First-principles data

MgY3Ag4 (space group P4/mmm), Cu on the Ag site, on 1 of 16 sublattice sites by LDA (remark: doubtful: it includes the strain energy of another functional's geometry) => substitution energy 0.4 eV
Nb2Pd4InGa (space group Pmmm), Zn substituting for Pd, 1 in 16 by r²SCAN+SOC (remark: doubtful: it includes the strain energy of another functional's geometry) => substitution energy 0.9 eV
Hf2ZrC2N (space group P3m1), Nb on the Hf site (next to 3 C and 3 N), on 1 of 8 sublattice sites by MACE-MPA-0 (machine-learned potential) => substitution energy 1.4 eV
2H-TaS2, O on the S site, on 1 of 16 sublattice sites by optB86b-vdW (remark: doubtful: it includes the strain energy of another functional's geometry) => substitution energy -1.7 eV
Lu2Si2O7 (space group C2/m), Rh on the Lu site, on 1 of 6 sublattice sites by r2SCAN => substitution energy 9.0 eV
In2Al4N5As (space group P3m1), Cd on the In site (site 1 of 2), on 1 of 6 sublattice sites by PET-OMAD-S (machine-learned potential) => substitution energy 0.8 eV
TaRh (space group Pmma), W on the Ta site (site 1 of 2), on 1 of 12 sublattice sites by SOGGA (remark: doubtful: it includes the strain energy of another functional's geometry) => substitution energy 0.6 eV
Ra2CaBi2 (space group Cc), Sr on the Ra site (5-fold site), on 1 of 12 sublattice sites by r2SCAN => substitution energy 0.2 eV
LaIr2GeP (space group Cmme), Pb substituting for Ge, 1 in 6 by optB86b-vdW (remark: doubtful: it includes the strain energy of another functional's geometry) => substitution energy 1.8 eV
Mg6YAg4 (space group P-6m2), In on the Mg site (13-fold site), on 1 of 18 sublattice sites by SevenNet-l3i5 (machine-learned potential) => substitution energy -0.1 eV
L12 Au3Cu, Pb on the Au site, on 1 of 24 sublattice sites by r2SCAN => substitution energy 0.8 eV
ordered Sn0.2Ge0.4Si0.4 (space group P-1), Al on the Sn site, on 1 of 6 sublattice sites by r2SCAN (remark: doubtful) => substitution energy 0.0 eV